Computed values

orthorhombic ScCuLa₂S₅ (Cmc2₁, orthorhombic) / DFT-HSE06 / calculated band-gap energy 0.90 eV
monoclinic CuIr₂Mg₈ (C2/m, monoclinic) / DFT-r2SCAN / calculated band-gap energy 0.00 eV
V2CrGa (P42/mmc) / DFT-HSE06 / calculated band-gap energy 0.00 eV
trigonal AlAgSrF₆ (P3̄1c, trigonal) / DFT-HSE06 / calculated band-gap energy 5.08 eV
K2MgF4 (I4/mmm) / DFT-HSE06 / calculated band-gap energy 8.83 eV
Cs2MnZr3O8 (R3m) / DFT-HSE06 / calculated band-gap energy 3.97 eV
Fr2KInF6 (Fm-3m) / DFT-HSE06 / calculated band-gap energy 7.55 eV
tetragonal PdNiSrSb₂ (P4/nmm, tetragonal) / DFT-HSE06 / calculated band-gap energy 0.00 eV
cubic MnF₃ (Pm3̄m, cubic) / DFT-HSE06 / calculated band-gap energy 0.00 eV
orthorhombic CuPtYLa (Amm2, orthorhombic) / DFT-r2SCAN / calculated band-gap energy 0.00 eV
hexagonal Ga₃VTi₅ (P6₃/mcm, hexagonal) / DFT-r2SCAN / calculated band-gap energy 0.00 eV
trigonal PuPa₂O₆ (P3̄m1, trigonal) / DFT-HSE06 / calculated band-gap energy 0.00 eV
monoclinic Y₂DyTl₃Se₆ (C2/m, monoclinic) / r2SCAN+rVV10 (remark: 4f levels left out) / calculated band-gap energy 1.45 eV
Y2CoP (Amm2) / DFT-r2SCAN / calculated band-gap energy 0.00 eV
monoclinic SmPrNa₂Se₄ (P2/m, monoclinic) / DFT-HSE06 (remark: 4f levels left out) / calculated band-gap energy 2.51 eV
monoclinic SrBr₂O₆ (Cc, monoclinic) / DFT-HSE06 / calculated band-gap energy 6.04 eV